[r2SCAN with HSE06 band edges] γ-BiB₃O₆, Ge_B center, site 4e at 0.32 0.66 0.79, in the growth that favours it most: formation energy (charge +1, Fermi level at VBM) = -1.23 eV
[r2SCAN+rVV10 with HSE06 band edges] 3R-MoS₂, V_Mo center, in the growth that favours it most: formation energy (charge -2, Fermi level at VBM) = 5.82 eV, formation energy (charge -3, Fermi level at VBM) = 7.40 eV, formation energy (charge -4, Fermi level at VBM) = 8.86 eV
[r2SCAN with HSE06 band edges] alpha-Ga₄GeO₈ (C2/m), Sb_Ge center, in the growth that favours it most (remark: further charges may be stable): formation energy (charge +1, Fermi level at VBM) = -2.72 eV, formation energy (charge -1, Fermi level at VBM) = 5.74 eV
[r2SCAN with HSE06 band edges] BaIn2O4 (P21/c), N on O's site, site 4e at 0.46 0.6 0.19, in the growth that favours it most: formation energy (charge +3, Fermi level at VBM) = -1.01 eV, formation energy (charge +2, Fermi level at VBM) = 0.24 eV
[r2SCAN with HSE06 band edges] Bi6ZnO7(PO4)2 (C2), interstitial O, in the growth that favours it most: formation energy (charge +3, Fermi level at VBM) = -0.15 eV, formation energy (charge +2, Fermi level at VBM) = 0.65 eV
[r2SCAN with HSE06 band edges] AlVO₄ (I-4), Mo_V center, in the growth that favours it most (remark: further charges may be stable): formation energy (charge +1, Fermi level at VBM) = -1.83 eV, formation energy (charge 0, Fermi level at VBM) = 1.90 eV
[r2SCAN with HSE06 band edges] SrCaNF (R3m), V_Ca center, in the growth that favours it most: formation energy (charge +3, Fermi level at VBM) = 0.59 eV
[r2SCAN with HSE06 band edges] monoclinic AlNbO₄, Oᵢ center, in the growth that favours it most (remark: further charges may be stable): formation energy (charge +2, Fermi level at VBM) = 0.10 eV
[r2SCAN with HSE06 band edges] Bi₂MgO₄ (C2/m), Ni_Mg center, in the growth that favours it most: formation energy (charge 0, Fermi level at VBM) = 0.16 eV
[r2SCAN with HSE06 band edges] alpha-rhombohedral B, Bᵢ center, in the growth that favours it most (remark: further charges may be stable): formation energy (charge +1, Fermi level at VBM) = 2.98 eV, formation energy (charge 0, Fermi level at VBM) = 4.03 eV, formation energy (charge -1, Fermi level at VBM) = 5.64 eV, formation energy (charge -2, Fermi level at VBM) = 8.27 eV
[r2SCAN with HSE06 band edges] BaAgSeF (P4/nmm), Ba_Ag center, in the growth that favours it most (remark: further charges may be stable): formation energy (charge +1, Fermi level at VBM) = 1.31 eV
[r2SCAN with HSE06 band edges] Ba4SrO5 (I4/m), La on Ba's site, in the growth that favours it most (remark: further charges may be stable): formation energy (charge +1, Fermi level at VBM) = -3.35 eV, formation energy (charge 0, Fermi level at VBM) = 0.13 eV
[r2SCAN with HSE06 band edges] monoclinic Dy₂O₃ (C2/m), Y_Dy center, site 4i at 0.47 0 0.19, in the growth that favours it most (remark: further charges may be stable): formation energy (charge 0, Fermi level at VBM) = 0.01 eV
[r2SCAN+rVV10 with HSE06 band edges] SnGe₇Te₈ (R3m), V_Sn center, in the growth that favours it most (remark: Its formation energy is below zero at every Fermi level, so either the crystal takes up this defect in bulk, or a competing phase that would limit it isn't listed): formation energy (charge 0, Fermi level at VBM) = -0.33 eV, formation energy (charge -1, Fermi level at VBM) = -0.33 eV, formation energy (charge -2, Fermi level at VBM) = -0.32 eV
[r2SCAN with HSE06 band edges] t-LaNbO₄, W_Nb center, in the growth that favours it most: formation energy (charge +1, Fermi level at VBM) = -3.78 eV, formation energy (charge 0, Fermi level at VBM) = 0.71 eV, formation energy (charge -1, Fermi level at VBM) = 5.97 eV
[r2SCAN with HSE06 band edges] LaV₂O₆(IO₃) (Pbcm), Tm_La center, in equilibrium with the phases into which the crystal would decompose: formation energy (charge 0, Fermi level at VBM) = 0.66 eV
[r2SCAN with HSE06 band edges] WSb₂O₆ (P-1), Sn_Sb center, site 2i at 0.38 0.92 0.33, in the growth that favours it most: formation energy (charge +1, Fermi level at VBM) = 0.38 eV
[r2SCAN with HSE06 band edges] Sr₂Ge₃O₈ (C2/m), Srᵢ center, in the growth that favours it most (remark: further charges may be stable): formation energy (charge +2, Fermi level at VBM) = -1.30 eV
[r2SCAN+rVV10 with HSE06 band edges] Ca₆Sb₂AsP (P2₁/c), La_Ca center, site 4e at 0.14 0.19 0.44, in the growth that favours it most (remark: further charges may be stable): formation energy (charge -1, Fermi level at VBM) = 3.02 eV
[r2SCAN with HSE06 band edges] LaTaO₄ (Cmc2₁), W_Ta center, in the growth that favours it most (remark: further charges may be stable; The perfect crystal gains by a distortion that a defect or a carrier set off in another calculation, so it is probably unstable at 0 K, and these numbers are for the undistorted form): formation energy (charge +1, Fermi level at VBM) = -3.36 eV, formation energy (charge 0, Fermi level at VBM) = 0.58 eV, formation energy (charge -1, Fermi level at VBM) = 4.76 eV
[r2SCAN with HSE06 band edges] double perovskite Ba₂MgMoO₆, Ba_Mg center, in the growth that favours it most: formation energy (charge +1, Fermi level at VBM) = 2.26 eV, formation energy (charge 0, Fermi level at VBM) = 3.39 eV
[r2SCAN with HSE06 band edges] InNbO4 (C2/m), Ti on Nb's site, in the growth that favours it most (remark: further charges may be stable): formation energy (charge 0, Fermi level at VBM) = 2.11 eV, formation energy (charge -1, Fermi level at VBM) = 3.27 eV
[r2SCAN with HSE06 band edges] RbMoO3(IO3) (Pna21), interstitial O, in equilibrium with the phases into which the crystal would decompose: formation energy (charge +1, Fermi level at VBM) = -0.22 eV
[r2SCAN with HSE06 band edges] AlF₃ (Cmcm), Ti_Al center, site 8d at 0.25 0.25 0, in the growth that favours it most: formation energy (charge +1, Fermi level at VBM) = -4.86 eV, formation energy (charge 0, Fermi level at VBM) = 0.41 eV, formation energy (charge -1, Fermi level at VBM) = 9.19 eV